Computed values

Task: estimate the Boltzmann equation in PET-MAD, on a structure that the potential relaxed and DFT didn't result for Sn₆As₇P [C2, monoclinic] (temperature: 300).
Answer: lattice thermal conductivity κa at 300 K (Boltzmann transport, ML potential) 7.42 W m⁻¹ K⁻¹, BTE-calculated LTC along the b axis at 300 K using a machine-learning force field (MLFF) 8.05 W m⁻¹ K⁻¹ and lattice thermal conductivity κL in the c direction at 300 K from the phonon BTE with a machine learning interatomic potential 8.57 W m⁻¹ K⁻¹